First-principles data

* Ni₂PtZn₂ (C2/m, #12): r2SCAN ρλ along the worst axis 10.7 ×10⁻¹⁶ Ω m²
* Ba3CuIn2 (C2/c): r2SCAN ρλ along the worst axis 81.2 ×10⁻¹⁶ Ω m²
* ZrMoSi (I4/mmm, #139): r2SCAN ρλ along the worst axis 14.8 ×10⁻¹⁶ Ω m²
* Ca₃PtSi₃ (C2/m, #12): r2SCAN ρλ along the worst axis 55.0 ×10⁻¹⁶ Ω m²
* Mg₆Rh₅Au (Cmmm, #65): r2SCAN ρλ along the worst axis 13.0 ×10⁻¹⁶ Ω m²
* SrAuZnGa₂ (I4̄m2, #119): r2SCAN ρλ along the worst axis 12.8 ×10⁻¹⁶ Ω m²
* VPd₂Au₂ (I4/mmm, #139): r2SCAN ρλ along the worst axis 20.1 ×10⁻¹⁶ Ω m²
* Ti₂Nb₃Sn₂ (C2/m, #12): r2SCAN ρλ along the worst axis 24.9 ×10⁻¹⁶ Ω m²